Calculated properties

When one H atom captured by the Si monovacancy in NbSi2 (niobium disilicide) [No. 180] (1 Si and 1 Nb around the hydrogen atom) is calculated with DFT (r2SCAN), the nearest H–Si separation is 1.68 Å, the nearest H–Nb separation is 1.92 Å and the off-centre distance of hydrogen from the closest ideal silicon site (vacated) is 1.06 Å.